Computed values

Compound & Space group & Case & Functional & Result \\
\hline
Sr₂CrTaO₆ & #87 & - & r2SCAN & net magnetic moment μ 0.0 μ_B/atom \\
Sc7ZrTi & Ama2 & - & PBE & ρ 3.56 g cm⁻³; E_compound − E_competing phases 25 meV per atom; E_coh per atom 4.46 eV atom⁻¹; density of states at the Fermi level 1.74 per eV per atom \\
EuPtCd & #62 & - & r2SCAN & average volume per atom 23 Å3/atom \\
Mn₇O₈(AsO₄) & #216 & - & r2SCAN & average volume per atom 11 Å3/atom \\
Ge₂Te₃ & #43 & - & r²SCAN+rVV10 & net magnetic moment μ 0.0 μ_B/atom \\
LiUCu₂P₂ & #164 & - & PBE & ρ 7.98 g cm⁻³; E_compound − E_competing phases 19 meV per atom; E_coh per atom 4.23 eV atom⁻¹; density of states at the Fermi level 0.37 per eV per atom \\
K₂TaO₃(OH) & #8 & - & HSE06 & calculated minimum direct band gap 4.55 eV \\
CuPtO₂ & #53 & - & PBE & average volume per atom 12 Å3/atom \\
NaLiP₂O₆ & #21 & - & HSE06 & average volume per atom 14 Å3/atom \\
Ba₃Ca₃SnBi₂ & #189 & - & r²SCAN+rVV10 & maximum on-site magnetic moment 0.14 Bohr magnetons; Js 0.07 T; absolute DOS spin polarization at EF 97 %; energy of the lowest non-ferromagnetic order relative to the ferromagnetic state 52 meV per magnetic atom \\
K₂ZrAs₂Se₆ & #147 & - & r²SCAN+rVV10 & net magnetic moment μ 0.0 μ_B/atom \\
NbSeBr & R3m & start: r²SCAN & GW (G₀W₀@r²SCAN) & calculated bandgap 0.9 eV \\
Lu2MgGe2 & P4/mbm & - & r2SCAN & average volume per atom 21 Å3/atom \\
Pb₃HgBr₆ & #11 & - & r²SCAN+rVV10 & calculated bandgap 2.1 eV \\
Hf₉Ir₃AlSi & #194 & - & r2SCAN & ΔEf -0.6 eV atom⁻¹ \\
Sc₄Pt₇Ga₆ & #160 & - & r2SCAN & net magnetic moment μ 0.0 μ_B/atom \\